When substitutional platinum on the cobalt site (Pt_Co) in Nb2MnCoSb2 in No. 160 (substitution level 1/4) is calculated with DFT (PBE), the calculated maximum gap around the Fermi energy is 0.276 eV and the calculated ε(lowest unoccupied) − ε(highest occupied) is 0.000 eV.

We ran DFT (PBEsol) on a neutral vacancy on the niobium sublattice (V_Nb) in rhombohedral lithium niobate in No. 161 (40-site supercell) and found that its total magnetic moment per cell is 5 μB and its maximum local spin moment is 0.818 μB.